Simulation summary

Formula  Symmetry  Case  Method  Remark  Result
TbGa₂(11-20)  P6/mmm  8.4 Å thick layer  PBEsol+U+SOC  -  average DOS within approximately ±0.2 eV of the Fermi level 0.719 states/eV per atom; max. atomic spin moment ms 5.946 μB; largest single-atom μ_orb (magnitude) 1.449 μB
MgSc₂Se  R-3m  -  GGA-PBEsol  -  incompressibility 56 GPa
CaAlAsO(11-20)  P6₃mc  5.8 Å thick layer  SevenNet-l3i5 (machine-learned potential)  -  surface formation energy 0.7 J m⁻²
Ru₄Ir  P-6m2  Pd_Ru defect (site 1 of 5), Pd doping level: 12.5%  HSE  -  average DOS within approximately ±0.4 eV of the Fermi level 0.663 states/eV per atom
ordered PdTe₀.₅SeS₀.₅  P2₁  -  GGA-PBEsol  -  calculated E_gap 0.0 eV
SrZn₃(100)  Pmmn  6.4 Å thick layer  HISS  doubtful: it includes the strain energy of another functional's geometry  surface formation energy 0.7 J m⁻²
D03 Fe3Ga  Fm-3m  Cr substituting for Fe (next to 8 Fe), 1 in 24  PET-OMat-S (machine-learned potential)  -  ΔE_sub 0.5 eV
Hf₂Zr₂CoRuSi₄  Cm  -  MACE-MPA-0 (machine-learned potential)  -  volume per atom 16 A^3/atom
cubic CdS  F-43m  Gd_Cd defect, 1/16 substitution  GGA-PBEsol  -  ΔE_sub -2.0 eV
YSiTe₃  P-31m  two-dimensional crystal, 1L nanosheet  LDA+SOC  doubtful: it includes the strain energy of another functional's geometry  ΔHf -0.7 eV atom⁻¹
MgIn₂  I4/mmm  neutral V_Mg defect, 27-atom supercell  GGA-PBEsol  -  average DOS within approximately ±0.4 eV of the Fermi level 0.437 states/eV per atom
MgLaSn  I4/mmm  -  GGA-PBEsol  -  average DOS within approximately ±0.2 eV of the Fermi level 0.536 states/eV per atom
Tl2HgSnTe4  I-42m  (100) surface, 4.2 Å film  HSE  -  E_vac − E_VBM 5.5 eV
Ni₃In₂  P6₃/mmc  -  GGA-PBEsol  -  calculated E_gap 0.0 eV
Y₂Cu₂Te  P-6m2  -  SevenNet-0 (machine-learned potential)  -  ΔHf -0.8 eV atom⁻¹
Zr3Ag  Pm-3n  -  GGA-PBEsol  -  average DOS within approximately ±0.4 eV of the Fermi level 1.128 states/eV per atom
ZnInNO  Pmc21  (010) surface, 5.8 Å film  TM  doubtful: it includes the strain energy of another functional's geometry  surface formation energy 0.7 J m⁻²
RuPd₇Pt  Imm2  -  r²SCAN  -  degree of spin polarisation around EF -14.98 %
In₄N₂PAs  R3m  C_N defect (site 2 of 2), 1/8 substitution  r²SCAN  -  average DOS within approximately ±0.4 eV of the Fermi level 0.109 states/eV per atom
B3N2As  R32  -  r²SCAN+D4+SOC  -  calculated largest gap near EF 1.369 eV; calculated E_LUMO − E_HOMO 1.369 eV
HoNi₄Au  F-43m  -  LDA (VWN)  -  average DOS within approximately ±0.4 eV of the Fermi level 2.383 states/eV per atom; degree of spin polarisation around EF -71.50 %; max. atomic spin moment ms 3.741 μB
GdCo2B2  I4/mmm  -  GGA-PBEsol  -  volume per atom 12 A^3/atom
SrCu₃  -  (11-20)-oriented film, thickness ~10 Å, Ag replacing the outermost Cu atoms  GGA-PBEsol  -  work function φ 3.5 eV
Cu₃Mo₂O₉  P-1  Zn_Cu defect (site 1 of 3), 1/6 substitution  GGA-PBEsol  -  average DOS within approximately ±0.4 eV of the Fermi level 0.178 states/eV per atom; degree of spin polarisation around EF -1.72 %; net spin magnetisation per cell 4.971 μB; max. atomic spin moment ms 0.606 μB